{"compound": "H-H bond scission in adsorbed H2 to give 2 H* on Ru(0001) precovered by 11.8 F nm⁻²", "system": "cell cross-section 1.02 nm^2", "method": "harmonic transition-state theory on optB88-vdW//rev-vdW-DF2", "remark": "the same calculation in rev-vdW-DF2 missed its lab check on clean surfaces' barriers", "log10 of the forward rate constant in s⁻¹ (200 °C)": 2.7, "log10 of the forward rate constant in s⁻¹ (300 °C)": 4.0, "log10 of the forward rate constant in s⁻¹ (400 °C)": 4.9, "log10 of the backward rate constant in s⁻¹ (300 °C, per site at unit coverages)": 8.0, "log10 of the reaction probability per collision from the gas (300 °C, if the layer doesn't block it)": -7.9}
{"compound": "reaction CuI* → Cu* + I* on Al/Cu-terminated θ-CuAl2(101)", "method": "harmonic transition-state theory on rev-vdW-DF2", "remark": "this method missed its lab check on barriers", "log10 of the forward rate constant in s⁻¹ (200 °C)": 11.8, "log10 of the forward rate constant in s⁻¹ (300 °C)": 11.8, "log10 of the forward rate constant in s⁻¹ (400 °C)": 11.9, "log10 of the backward rate constant in s⁻¹ (300 °C, per site at unit coverages)": 11.1, "log10 of the reaction probability per collision from the gas (300 °C)": 0.0}
{"compound": "reaction MoCp2Cl2* → Mo(cyclo[CCHCHCHCH])CpCl2* + H* on Mo(110) precovered with 11.4 H per nm²", "system": "cell cross-section 1.75 nm^2", "method": "harmonic transition-state theory on RPBE//rev-vdW-DF2", "remark": "an adsorbed state may be short-lived; may be too fast, as any rise to the separated fragments isn't counted", "log10 of the forward rate constant in s⁻¹ (200 °C)": -0.4, "log10 of the forward rate constant in s⁻¹ (300 °C)": 2.0, "log10 of the forward rate constant in s⁻¹ (400 °C)": 3.6}
{"compound": "the reaction SiHCl3* → SiHCl2* + Cl* on Si-terminated tetragonal MoSi2(112) precovered with 19.4 Mo per nm²", "system": "1.24 nm² cell", "method": "harmonic transition-state theory on rev-vdW-DF2", "remark": "this method missed its lab check on clean surfaces' barriers; an adsorbed state may be short-lived; it may split as it lands; no saddle was found on the path; further bonds break past the saddle", "log10 of the forward rate constant in s⁻¹ (200 °C)": 10.0, "log10 of the forward rate constant in s⁻¹ (300 °C)": 10.6, "log10 of the forward rate constant in s⁻¹ (400 °C)": 11.0}